First-principles data

## KNaCrCl4 in P21
r²SCAN+rVV10 results
maximum atomic magnetic moment μ_max: 3.41 μ_B
magnetization: 0.00 T
energy of the lowest non-ferromagnetic order relative to the ferromagnetic state: -3 meV per magnetic atom

## NaCaAu in F-43m
r2SCAN meta-GGA results
theoretical density: 5.01 g/cm3
energy of cohesion: 2.63 eV atom⁻¹
electronic DOS g(E_F): 0.361 per eV per atom

## LiCrMoCl7 in Pc
r2SCAN meta-GGA results
computed min. direct gap: 1.54 eV

## RbAlH4 in I41/amd
r²SCAN+rVV10 results
theoretical density: 1.99 g/cm3
ΔE vs. competing phases: -11 meV/atom
energy of cohesion: 2.60 eV atom⁻¹